| Crystal | Case | Functional | Result |
|---|---|---|---|
| hexafluoroacetylacetone (enol) adsorbed on bare Co(0001) | adsorbed as the whole molecule, 0.68 per square nanometre | rev-vdW-DF2 | closest bonding distance of adsorbate C to surface Co 1.96 Å |
| CH3C(N)NH adsorbed on Al/Co-terminated CoAl(110) | - | rev-vdW-DF2 | shortest interfacial C–Co bond, adsorbate C to surface Co 2.05 Å; shortest interfacial N–Al bond, adsorbate N to surface Al 1.86 Å; shortest interfacial N–Co bond, adsorbate N to surface Co 1.89 Å; C–H bond length in the adsorbate 1.10 Å; r(C–C) within the adsorbate 1.50 Å; maximum C-N bond length within the adsorbate 1.38 Å |